Calculated properties

[HSE06] MgInF3 (Pm-3m): calculated band-gap energy = 3.75 eV
[HSE06+D3] Na2LaBiTe4 (C2/m): calculated band-gap energy = 2.03 eV
[HSE06] In2Te3 (Cc): calculated band-gap energy = 1.31 eV; vs experiment: In2Te3 (F-43m): band gap 1.2 eV
[HSE06] orthorhombic perovskite NaMgH3: calculated band-gap energy = 4.54 eV
[HSE06] NaLiWO4 (R-3): calculated band-gap energy = 6.54 eV
[PBE] ZrPdAuZn (F-43m): calculated band-gap energy = 0.00 eV
[HSE06] CaHgF4 (P4/mmm): calculated band-gap energy = 4.44 eV
[r²SCAN] KGdCu2As2 (P-3m1): calculated band-gap energy = 0.00 eV